Co$_3$Ni$_3$Cu (P6$_3$/m), Pt$_\text{Ni}$, 1/12 substitution by PBEsol -> N(E) within ~0.4 eV of E$_F$ 1.137 states/eV per atom, degree of spin polarisation around E$_F$ -67.31 %, total magnetization of the cell 27.34 Bohr magnetons, maximum local spin moment 1.718 Bohr magnetons
ZrIr$_3$B$_4$ (P6$_3$/m), Hf$_\text{Zr}$, doped with 16.7% hafnium by HSE06 -> N(E) within ~0.4 eV of E$_F$ 0.208 states/eV per atom